Calculations on a Zn atom (bonded to 3 O; 3.74 Å from the defect) at interstitial H (charge -1; as H on metal; nearest metals Ga at 1.7 Å, Zn at 1.8 Å, Ga at 2.2 Å, Ga at 2.6 Å and In at 3.5 Å) in amorphous In-Ga-Zn oxide (In:Ga:Zn = 1:3:6) with HSE06 on r2SCAN geometries (remark: such values missed their lab check; a learned potential made the glass; usually not the lowest form at this charge) yield a ⁶⁷Zn C_Q of 59.5 MHz.
With rev-vdW-DF2//r2SCAN+rVV10, we obtain for the reaction thiophene → C4H3S* + H* (by C-H scission) on clean (0001) facet of Ru (supercell area of 1.01 nm²) (remark: not checked against measurements) a ΔE_rxn (separated reactants → adsorbed products) of -2.39 eV.
With LDA on r2SCAN geometries, we obtain for 1/2[1-11](110) slip in Mo (molybdenum) (space group Im-3m, No. 229) (ε_⊥ = −3% (tension positive), energies as enthalpies at the resulting constant normal stress) (remark: not checked against measurements) an unstable SFE with out-of-plane relaxation only of 1711 mJ/m².
Calculations on gaseous TeMe(SiH3) (name: methyl(silyl)tellurium) with binary-encounter-Bethe (BEB) theory on Hartree-Fock orbitals with an ωB97M-V threshold (remark: not checked against measurements) yield a Maxwellian electron-impact ionization rate coefficient at T_e = 2 eV of 8.6e-16 m³/s, a Maxwellian electron-impact ionization rate coefficient at T_e = 3 eV of 5.2e-15 m³/s, a Maxwellian electron-impact ionization rate coefficient at T_e = 5 eV of 2.6e-14 m³/s and a Maxwellian electron-impact ionization rate coefficient at T_e = 10 eV of 1.1e-13 m³/s.
With HSE06-D3//r2SCAN+rVV10, we obtain for O3 adsorbed on a free monolayer of WSe2 (coverage 0.66 per nm², intact) (remark: not checked against measurements; the gap nearly closes, so it's sensitive to the cell and method) an adsorption energy (negative if bound) of -0.21 eV.
Calculations on a Zn atom (neighbours O at 1.88, 1.94 and 2.21 Å; nearest metal Zn at 2.80 Å; 1.83 Å from the defect) at an O vacancy (charge +1; the missing O was bonded to 1 Ga and 2 Zn; nearest metals Ga at 1.8 Å, Zn at 1.8 Å, Zn at 1.8 Å, Zn at 3.1 Å and Zn at 3.4 Å) in amorphous gallium zinc oxide with an atomic Ga:Zn ratio of 1:5 with r2SCAN (remark: a learned potential made the glass; this form is never the stable one in HSE06) yield a N_s↑ − N_s↓ in the atom's PAW sphere of 0.020 electrons, a p-orbital spin population in the atom's PAW sphere of 0.026 electrons and a d-projected spin population within the atomic PAW sphere of 0.018 electrons.
With r2SCAN ΔSCF on r2SCAN+rVV10 geometries, we obtain for a surface Sr atom (bonded to 8 O; 1.6 Å below the surface's top heavy atom; one of 8 alike) of hydroxylated tetragonal SrTiO3(001), SrO-ended, with 3.3 OH that bridge two Sr and 3.3 lattice OH per nm² (remark: its lab check passed, but had no case like this; the real surface's full reconstruction is left out; the surface is metastable, as it has a lower form) a Sr 3d5/2 core-level shift with respect to the substrate line of 0.60 eV, an initial-state contribution to the Sr 3d5/2 core-level shift relative to the substrate peak of 0.36 eV and a relaxation contribution to the Sr 3d5/2 chemical shift with respect to the substrate peak of 0.24 eV.
With HSE06 (partly with r2SCAN force constants) + T-matrix, we obtain for As on C's site in 3C-SiC (space group F-43m) (charge +1) (remark: not checked against measurements; the defect's scattering is probably a little low; a weak resonance can come from the cell's size) a frequency of resonant phonon scattering of 5.4 THz.
Calculations on a Zn atom (bonded to 4 O; 3.93 Å from the defect) at interstitial H (charge -1; as a hydroxyl; nearest metals Zn at 2.6 Å, In at 2.6 Å, In at 2.7 Å, Ga at 3.0 Å and In at 3.4 Å) in InGaZnO4 quenched into the amorphous state at 270 K ps⁻¹ with r2SCAN (remark: such values missed their lab check; a learned potential made the glass; metals trap two of the electrons, and in HSE06 such forms are almost never as stable as charge +1) yield a ⁶⁷Zn C_Q of 43.0 MHz and an electric-field-gradient (EFG) asymmetry η of 0.48.
With PBE0-D3(BJ) on r2SCAN+rVV10 geometries, we obtain for the reaction Si-N + H2 → Si-H + H-N of one molecule with one Si-N bond in glassy Si2N2O (for one typical Si–N bond of length 1.69 Å, Si bound to 1 O and 3 N, departing N bound to 3 Si, Si–N–Si angles of 90° and 156° to this bond) (remark: not checked against measurements; a learned potential made the glass) an initial-state energy (molecule next to the bond) referenced to the free gas and the bare glass of 0.23 eV.
Calculations on Ti_5 on TiN(111):O, with O in all sites of the next N layer (lowest-energy flat-lying configuration) with r2SCAN+rVV10 (remark: its magnetic state differs between methods; an idealized termination) yield a minimum Ti–Ti distance within the cluster of 2.75 angstrom, a minimum distance to surface O atoms of 1.89 angstrom, a net spin magnetization of the cluster by Hirshfeld partitioning of 7.8 Bohr magnetons and a cluster–support adhesion energy, E_adh (gas-phase cluster fixed in the adsorbed geometry as reference, positive for binding) of 17.07 eV.
Calculations on an isolated Sr⁰–Hf⁰ atom pair (lowest state found, impact parameter b = 0, vs. E_cm) with scalar-relativistic PBE0 (remark: not checked against measurements; lacks spin-orbit coupling, which matters here) yield a turning-point distance for a collision energy of 1 eV of 2.398 angstrom, a turning-point distance for a collision energy of 3 eV of 2.097 angstrom, a turning-point distance for a collision energy of 10 eV of 1.777 angstrom, a turning-point distance for a collision energy of 30 eV of 1.490 angstrom and a turning-point distance for a collision energy of 100 eV of 1.189 angstrom.
Calculations on Sr2Pt2In (space group C2/c) (r2SCAN structure, axes b < c < a) with r2SCAN + Boltzmann transport with a constant mean free path (remark: this method missed its lab check; the bands' parts of the mean Hall coefficient nearly cancel, so unequal scattering could change even its sign) yield an effective carrier density derived from the magnitude of the averaged Hall coefficient at 295 K of 3.21 ×10²² cm⁻³ and a Hall-effect mobility at 295 K per nm of carrier mean free path of 0.506 cm2/V·s.
Calculations on the initial uptake of tricarbonyl(trimethylenemethane)ruthenium after the inhibitor benzaldehyde (100 Pa; a layer with a one-molecule gap in each cell wherever it stays) on bare Ru(0001) surface relative to amorphous SiO2 with 4.1 OH nm⁻² (precursor pressure of 10 Pa) with transition-state theory on optB88-vdW//r2SCAN+rVV10 (no better than guessing on published processes) (remark: r2SCAN+rVV10 missed its lab check on sticking probabilities; first steps on ideal surfaces, not a film's selectivity; one patch of a glass that a learned potential made; the reference surface relaxed to a lower form; the slab has a lower form; this approach missed its lab check on selectivity; uptake on Ru(0001) may be too high) yield a decadic logarithm of the uptake rate ratio r(Ru(0001))/r(SiO2) at 150 °C of 1.4.
Calculations on planar-constrained hexagonal h-AlN with 8.33% of the cations replaced by In (on a wurtzite-phase (0001) template at 0% epitaxial strain, single quasirandom Al44In4N48 supercell) with r2SCAN+rVV10 yield an ECN of Al of 3.4, an average bond length l_av of Al of 1.818 angstrom, an ECN of In of 3.9, an average bond length l_av of In of 2.044 angstrom, an ECN of N of 3.3 and an average bond length l_av of N of 1.825 angstrom.
With r2SCAN+rVV10, we obtain for the etch step (*Ge)(*Si)GeCl2 + Cl2(g) → (*Ge)GeCl3 + *SiCl (Cl2 breaking the Ge-Si back bond; once the site has reacted with 1 Cl2) on chlorine-passivated Si0.5Ge0.5(100)-2×1 surface with a single Cl bonded to every dimer atom (at the Ge that starts bonded to Cl at 2.18, Cl at 2.27, Si at 2.44 and Ge at 2.52 Å, whose 2.44 Å bond breaks, 1.22 nm² cell) (remark: includes the strain of a crowded layer; one random arrangement of the alloy) an outward dipole difference per cell, μ_final − μ_initial, between the surfaces after and before the step, with any gaseous product desorbed of -0.15 e Å.
With r2SCAN+rVV10, we obtain for one NO molecule in phosphosilicate glass with one P to eight Si (modelled as Si32P4O74) (at one cell's lowest site, centred 3.12 Å from the nearest atom of the undisturbed glass, closest contact O to O 3.08 Å, at rest) (remark: the glass is a bond-switching model; the search can miss sites where the gas takes an electron or reacts) a highest harmonic normal-mode frequency of the gas species with the glass network fixed of 1990 1/cm, a 2nd highest harmonic frequency of the guest (host atoms fixed) of 110 1/cm, an ω_harm of the guest (3rd highest mode, fixed host) of 90 1/cm, a 4th largest harmonic wavenumber of the guest species with the host immobilized of 80 1/cm, a 5th largest harmonic wavenumber of the guest species with the host immobilized of 40 1/cm and a 6th largest harmonic wavenumber of the guest species with the host immobilized of 30 1/cm.
With PW6B95-D3(BJ)//ωB97X-D3(BJ), we obtain for the gas-phase ligand-exchange reaction GaF3 + SiH2Cl2 → GaClF2 + SiH2ClF (remark: not checked against measurements) a H(products) − H(reactants) at 298 K of -78.7 kJ/mol.
Calculations on Al-substituted m-phase HfO2 (P21/c) with an Al cation fraction of 6.25% and a compensating O-vacancy fraction of 1.56% (coherent with the (001) plane of the polar phase at -1% biaxial strain, in its own most stable orientation, one SQS supercell (Hf30Al2O63)) with r2SCAN (remark: not checked against measurements) yield a ΔE relative to the polar Pca2_1 film of -45.0 meV per formula unit.
With r2SCAN+rVV10, we obtain for a 3-atom Ir cluster on α-cristobalite SiO2(101) at 4.9 F nm⁻² (remark: this method missed its lab check; reactions weren't searched for, so a lower one may exist) a relative energy of the surface-bond-cleaving geometry versus the lowest-lying intact geometry of -0.88 eV.
With r2SCAN, we obtain for the point defect Au_{Al} in RuAl (ruthenium aluminide) (space group Pm-3m, No. 221) (remark: not checked against measurements) an Au impurity formation energy, referenced to bulk Au and bulk Al of 2.87 eV.
With LDA, we obtain for perovskite SrTiO3 with 1 Hf for Ti in 4 formula units ((001) film at -3% biaxial strain, space group P4, pseudocubic axes a ≤ b) (remark: not checked against measurements; for one orientation of the dopants; the cell is polar, so this may be a frozen ferroelectric's response; omits the quantum motion that keeps real SrTiO3 non-polar; includes local shifts around the defects) a polarization estimated from nominal ionic charges of 12.2 μC cm⁻².
With PBEsol, we obtain for tetragonal (P42/nmc) ZrO2 with Ti on 6.25% of the cation sites (clamped to the polar phase's (111) plane at +3% biaxial strain, in its own lowest orientation, one quasi-random Zr30Ti2O64 cell) (remark: not checked against measurements; the tetragonal cell is distorted, and is tetragonal only on average) a smallest of the three pseudocubic lattice parameters of 5.086 angstrom, an intermediate pseudocubic lattice parameter of 5.112 angstrom and a maximum pseudocubic lattice parameter of 5.257 angstrom.
Calculations on an Mo atom dissolved interstitially in amorphous HfSiO4 (charge state 0, averaged over the lowest-energy site in each cell) with DD-PBE0 on r2SCAN geometries (remark: not checked against measurements; a learned potential made the glass; charge or spin leaves the guest in some cells) yield a dissolution energy with respect to a free Mo atom of -1.47 eV.
Calculations on Ge on B's site in free-standing monolayer h-BN with r2SCAN+rVV10 yield a charge state with the lowest formation energy at midgap E_F of 0.00 e.
With ωB97M-V//r2SCAN+rVV10, we obtain for the reaction C2H4(g) → C2H4* (addition to dangling bonds; one C atom bonds to the bare site) at a bare C atom on otherwise H-covered diamond(001)-2×1 (H on an adjacent C, 1.01 nm² surface cell) (remark: r2SCAN+rVV10 missed its lab check on barriers) an E_a from the adsorbed state of 0.19 eV, a saddle-point energy relative to the separated reactants of -0.02 eV, a barrier for the reverse reaction of 1.17 eV and an overall energy barrier (largest rise from any state to a later one) of 0.19 eV.
Calculations on the point defect Ni_{i} in AlSb (aluminum antimonide) (best-case growth conditions for incorporation, μ_Ni = -0.86 eV with the elemental standard state as zero) with r2SCAN+rVV10 with HSE06 band edges (remark: a lower state may be missing; not checked against measurements) yield a defect formation energy at the valence band maximum (q = +1) of 1.78 eV, a defect formation energy at the valence band maximum (q = 0) of 2.07 eV, a defect formation energy at the valence band maximum (q = -1) of 3.82 eV, a defect formation energy at the valence band maximum (q = -2) of 5.19 eV and a defect formation energy at mid-gap of 2.07 eV.
With r2SCAN, we obtain for the point defect C_{As} in GaAs (gallium(III) arsenide) (lowest-energy configuration for each charge state) a principal value of the isotropic elastic dipole tensor, P, for q = -1 and E_F = E_VBM (positive = expansive) of -12.4 eV.
With ωB97M-V//ωB97X-D3(BJ), we obtain for the Ba⁺ + OH dissociation channel of gaseous Ba(OH)⁺ (remark: not checked against measurements) a fragmentation energy at 0 K of 5.25 eV.
Calculations on La2TeI2 (space group R-3m, No. 166) (cell and coordinates from the r²SCAN meta-GGA) with HSE06 + Boltzmann transport with a constant mean free path (remark: the same calculation in r2SCAN missed its lab check; without dispersion, so weakly bound layers or chains may lie too far apart; the mean Hall coefficient's sign depends on the scattering that is assumed; so anisotropic that a polycrystal's value can lie far from the mean; numerically unsure, as it hardly conducts in one direction) yield a normal Hall coefficient at 295 K (low field along a, negative for n-type conduction) of -17.8 ×10⁻¹⁰ m³/C, an initial slope dρ_H/dB of the ordinary Hall resistivity at 295 K for B ∥ c (negative if electron-like) of -9.49 ×10⁻¹⁰ m³/C and a directional mean of the ordinary Hall coefficient for ω_cτ ≪ 1 at 295 K (R_H < 0 for electrons) of -15.1 ×10⁻¹⁰ m³/C.
Calculations on gaseous CoH(CO)4⁺ (doublet, cation of: tetracarbonylhydridocobalt) with ωB97X-D3(BJ) yield a lowest integrated Hirshfeld spin density on a single carbonyl ligand of 0.01 and a Hirshfeld spin pop. per CO ligand (max) of 0.03.
With LAK on r2SCAN geometries, we obtain for an O atom (bonded to 3 Ga; 3.36 Å from the defect) at interstitial H (charge +1; as a hydroxyl; nearest metals Ga at 2.3 Å, Ga at 2.6 Å, Ga at 2.6 Å, Ga at 2.7 Å and Ga at 2.9 Å) in amorphous In-Ga oxide (In:Ga = 1:5) (remark: such values missed their lab check; a learned potential made the glass) a C_Q (e²qQ/h) of ¹⁷O of 4.98 MHz.